We ran GGA-PBEsol on CaMgInZn3 (I4/mmm, #139) and found that its mean atomic volume is 19.8 Å^3/atom.